compound & system & theory & remark & nearest Si neighbor distance of the B solute [angstrom] & nearest Ti neighbor distance of the B solute [angstrom] & Bader partial charge of the B impurity atom [e] & Voronoi volume V$_V$ of solute B [Å^3] \\
\hline
interstitial B at the metastable form of the coincidence interface of C54 TiSi2(001) with N-terminated wurtzite AlN(000-1) & lowest-energy site, 0.79 nm² per solute atom, 4:9 surface-cell supercell match, 0.1° in-plane twist, strain of 2.5% and 1.9% applied to AlN, a < b < c & DFT (r2SCAN) & an idealized interface, with no sites tried inside the AlN; the clean interface may be only metastable & 2.04 & 2.27 & -2.12 & 11.2 \\